First-principles data

With HISS, we obtain for N_O in low-density a-InGaZnO4 (5.24 g/cm³) (O site originally coordinated by Ga (1.91 Å), Zn (1.95 Å) and In (2.17 Å)) (remark: a learned potential made the glass; not checked against measurements, and a related check on crystals missed; one site in one model) a reaction energy of filling the O vacancy (negative if favourable) (from ½N2, charge 0 when empty and -1 when filled, Fermi level at the conduction band minimum) of -1.00 eV and a reaction energy of filling the O vacancy (negative if favourable) (from ½N2, charge +2 when empty and -1 when filled, Fermi level at the conduction band minimum) of -2.56 eV.